Simulation summary

[GGA-PBE] Ni₃Ag₃Sn₂ (Pmm2, orthorhombic), uniaxial strain ∥ [001]: -0.8%: N(E) within ~0.2 eV of E_F = 0.619 states/eV per atom, energy relative to the unstrained structure = 0.197 meV atom⁻¹, applied uniaxial stress (σ > 0 for tension) = -0.296 GPa
[GGA-PBE] Li₂MnFeO₄ (P2, monoclinic), -1% isotropic strain within the (001) plane: maximum site-projected spin moment = 3.512 Bohr magnetons, energy relative to the unstrained structure = 1.182 meV atom⁻¹, mean in-plane stress σ_∥ (positive = tensile) = -2.104 GPa